{"compound": "Mg₂ScSn₃", "space_group": "Cmmm", "system": "(010)-oriented surface, 14.3 Å thick", "method": "r²SCAN+D3(BJ)-ATM", "vacuum work function [eV]": 3.8}
{"compound": "Ir₂Zn₂B", "space_group": "P4/mbm", "system": "(100)-oriented surface, 8.5 Å thick", "method": "PBEsol", "vacuum work function [eV]": 4.4}
{"compound": "Ta₂CoSi₂", "space_group": "C2/m", "system": "(100)-oriented surface, 16.8 Å thick", "method": "PBEsol", "vacuum work function [eV]": 4.4}
{"compound": "PdSnS", "space_group": "Pca21", "system": "(010) surface, 6.1 Å film", "method": "HSE06", "vacuum work function [eV]": 4.0}
{"compound": "MnFe2Ge", "space_group": "F-43m", "system": "(110) surface, 4.0 Å film", "method": "HSE06", "remark": "doubtful", "vacuum work function [eV]": 4.3}
{"compound": "HfVS₂Se₂", "space_group": "Pm", "system": "2D form, 2-layer", "method": "HISS", "remark": "doubtful", "vacuum work function [eV]": 6.9}
{"compound": "Co₃Pt₃Ni₂", "space_group": "Immm", "system": "(100)-oriented surface, 9.1 Å thick", "method": "HSE06", "vacuum work function [eV]": 4.5}
{"compound": "Hf₂Si", "space_group": "I4/mcm", "system": "(100)-oriented surface, 6.5 Å thick", "method": "HISS", "vacuum work function [eV]": 2.7}
{"compound": "CaY₂Ag₆", "space_group": "P6/mmm", "system": "(101̄0)-oriented surface, 7.0 Å thick", "method": "r2SCAN", "vacuum work function [eV]": 3.8}
{"compound": "MnCu₄S₅", "space_group": "I4̄", "system": "(100)-oriented surface, 4.0 Å thick", "method": "HSE06", "remark": "doubtful", "vacuum work function [eV]": 5.8}
{"compound": "NbNi₃", "space_group": "P6₃/mmc", "system": "(0001)-oriented surface, 6.4 Å thick", "method": "r²SCAN+rVV10", "vacuum work function [eV]": 4.9}
{"compound": "Hf₂Ni₂Zn₃", "space_group": "C2/m", "system": "(100)-oriented surface, 12.3 Å thick", "method": "r2SCAN", "vacuum work function [eV]": 3.9}
{"compound": "PdNiSn₄", "space_group": "P2₁/c", "system": "(010)-oriented surface, 3.5 Å thick", "method": "PBEsol", "vacuum work function [eV]": 4.3}
{"compound": "tetragonal rutile VO₂", "system": "(110)-oriented surface, 6.4 Å thick", "method": "r2SCAN", "vacuum work function [eV]": 5.6, "expt.": "VO2 (P21/c): work function 4.81 eV"}
{"compound": "Rh₃Ga", "space_group": "Pmmn", "system": "(100)-oriented surface, 4.4 Å thick", "method": "PBEsol", "vacuum work function [eV]": 4.9}
{"compound": "RuNiSi", "system": "slab model of the (001) surface, thickness t ≈ 10 Å (ordered-cell indices), Co substitution at the outermost Ni sites", "method": "PBEsol", "vacuum work function [eV]": 4.6}
{"compound": "Mg₄Pd₂Ag₃", "space_group": "P3̄m1", "system": "(101̄0)-oriented surface, 3.9 Å thick", "method": "AM05", "vacuum work function [eV]": 3.2}
{"compound": "Nb₆WPd", "space_group": "I4/mmm", "system": "(100)-oriented surface, 9.2 Å thick", "method": "HSE06", "vacuum work function [eV]": 4.3}
{"compound": "VNb₂TaO₈", "space_group": "Imm2", "system": "(010)-oriented surface, 3.4 Å thick", "method": "PBEsol", "remark": "not the ground state", "vacuum work function [eV]": 5.4}
{"compound": "MgPtIn₄", "space_group": "I4/mcm", "system": "(100)-oriented surface, 10.3 Å thick", "method": "HSE06", "vacuum work function [eV]": 4.0}
{"compound": "Hf4PdCu", "space_group": "P4/mmm", "system": "(110) surface, 6.7 Å film", "method": "PBEsol", "vacuum work function [eV]": 3.9}
{"compound": "VSnO4", "space_group": "I41md", "system": "(110) surface, 13.9 Å film", "method": "HSE03", "vacuum work function [eV]": 6.4}
{"compound": "Ti₈Ir₂Ga", "space_group": "C2/m", "system": "(001)-oriented surface, 11.9 Å thick", "method": "HISS", "vacuum work function [eV]": 3.4}
{"compound": "TaNiSi", "space_group": "P6̄2m", "system": "(101̄0)-oriented surface, 5.3 Å thick", "method": "HISS", "vacuum work function [eV]": 3.8}
{"compound": "Co2PtNi", "space_group": "I4/mmm", "system": "(100) surface, 7.2 Å film", "method": "r²SCAN+rVV10", "vacuum work function [eV]": 4.9}
{"compound": "ScTi₂Ru₃", "space_group": "P4/mmm", "system": "(101)-oriented surface, 11.7 Å thick", "method": "HISS", "vacuum work function [eV]": 3.6}
{"compound": "TiSnSe4", "space_group": "C2/m", "system": "sheet, 1 layer", "method": "vdW-DF-C09", "remark": "doubtful: the cells may differ in a second way, such as a distortion that only some of them made, so their differences needn't come from the stated change", "vacuum work function [eV]": 6.0}
{"compound": "Sb₂S₂Te", "space_group": "R3m", "system": "2D form, 3-layer", "method": "PBEsol+D3(BJ)-ATM", "remark": "doubtful", "vacuum work function [eV]": 4.0}
{"compound": "Sc₂Ru₃Al", "space_group": "Cmmm", "system": "(100)-oriented surface, 8.7 Å thick", "method": "rev-vdW-DF2", "vacuum work function [eV]": 4.5}
{"compound": "Ta₇Mo", "system": "slab model of the (100) surface, ~9 Å slab cut parallel to the {110} planes of the cubic parent structure", "method": "PBEsol", "vacuum work function [eV]": 4.8}
{"compound": "IrNi", "space_group": "I4₁/amd", "system": "(001)-oriented surface, 5.6 Å thick", "method": "MS-B86bl", "vacuum work function [eV]": 5.3}
{"compound": "MnAu₈Cu₂", "system": "slab model of the (110) surface, ~8 Å thick, indexed on the ordered crystal's axes", "method": "PBEsol", "vacuum work function [eV]": 4.9}